With PBEsol, we obtain for RuTa3 [#223] a density of states within about 0.2 eV of the Fermi energy of 0.631 states/eV per atom.

Calculations on HfTaAsP [P-6m2] with OFR2 yield a density of states within about 0.2 eV of the Fermi energy of 0.422 states/eV per atom.

Calculations on Ge2PtZr [#129] (keeping the ZrCoGe2 lattice) with PBEsol yield a density of states within about 0.2 eV of the Fermi energy of 0.399 states/eV per atom.

With optB86b-vdW, we obtain for TiTaMoRu3 [P3m1] a density of states within about 0.2 eV of the Fermi energy of 1.246 states/eV per atom.

Calculations on SrCuSb [P-6m2] (on the lattice of SrPtSb) with SCAN yield a density of states within about 0.2 eV of the Fermi energy of 0.226 states/eV per atom and a Fermi-surface average of vF of 3.747 10⁵ m/s.

With LDA, we obtain for SiWZr [#189] a density of states within about 0.2 eV of the Fermi energy of 0.973 states/eV per atom.

Calculations on AgMg2Ga [R3m] with optB88-vdW (remark: doubtful) yield a density of states within about 0.2 eV of the Fermi energy of 0.330 states/eV per atom.

With MS2, we obtain for Cu2GeLi [#225] (keeping the LiAg2Ge lattice) a density of states within about 0.2 eV of the Fermi energy of 0.274 states/eV per atom and a Fermi-surface average of vF of 9.251 10⁵ m/s.

With LDA, we obtain for Al2CuTa3 [#6] a density of states within about 0.2 eV of the Fermi energy of 0.572 states/eV per atom.

Calculations on Sc3PdGa2 [P4/mmm] with r2SCAN yield a density of states within about 0.2 eV of the Fermi energy of 0.394 states/eV per atom, a polarization-averaged intraband plasma energy of 3.654 eV, a basal-plane Drude plasma energy ħω_p of 3.865 eV, a Drude ħω_p (c-axis component) of 3.189 eV, an orientationally averaged ρλ figure of merit of 19.27 10⁻¹⁶ Ω m² and an in-plane ρλ product of 16.96 10⁻¹⁶ Ω m².

With HSE12, we obtain for As2CaCu2 [#164] a density of states within about 0.2 eV of the Fermi energy of 0.394 states/eV per atom.

With HSE06, we obtain for AlZn4 [#12] a density of states within about 0.2 eV of the Fermi energy of 0.259 states/eV per atom.

Calculations on Mn2OsSi [#47] (under biaxial strain of +2.4% in the (100) plane) with PBEsol+SOC (remark: doubtful) yield a density of states within about 0.2 eV of the Fermi energy of 0.520 states/eV per atom, a maximum spin magnetic moment on a single atom of 2.745 μB and a largest orbital moment magnitude on any atom of 0.046 μB.

With LDA, we obtain for S2Se4TiZr2 [#164] a density of states within about 0.2 eV of the Fermi energy of 0.210 states/eV per atom.

With HSE03, we obtain for AgPdY2 [#123] a density of states within about 0.2 eV of the Fermi energy of 0.605 states/eV per atom.

Calculations on C2NNbZr2 [#139] with LDA yield a density of states within about 0.2 eV of the Fermi energy of 0.325 states/eV per atom.